We ran a mean-field microkinetic model on optB88-vdW//rev-vdW-DF2 (worse than guessing on published processes) on the Al₃Sc film grown by thermal ALD from sequential ScI₃ and Al(C₂H₅)₃ exposures, in that order, on Al/Sc-terminated Al₃Sc(111) (doses: 10 Pa for 2 s then 100 Pa for 10 s, with 5 s purges) (remark: this model missed its lab check; the cycles deposit an excess of the co-reactant's metal, off the film's composition, with solid C favoured) and found that its net Sc loading per cycle at T = 200 °C is 0.55 atoms/nm².